Computed values

r²SCAN+rVV10 predicts that the (10-12) surface of Sc3Hf2Sb3 (P63/mcm) has a specific surface energy of 1.50 J/m². DFT (r2SCAN) gives the (11-21) surface of Sc2TeO6 (P321) a specific surface energy of 1.31 J/m².